DFT results

amorphous-phase InGaZnO$_{4}$, In atom (bonded to 5 O; 2.90 Å from the defect) at an O vacancy (charge 0; the missing O was bonded to 1 In, 1 Ga and 1 Zn; nearest metals In at 1.8 Å, Zn at 1.9 Å, Ga at 2.3 Å, In at 2.9 Å and In at 3.5 Å)
functional: DFT-r2SCAN
remark: not checked against measurements; a learned potential made the glass; with the core hole its sign may differ
ΔE$_{B}$(In 1s, initial state) with respect to the pristine-film In average: 0.33 eV
initial-state In 1s core-level shift (CLS) from the same atom's binding energy in the pristine structure: -0.07 eV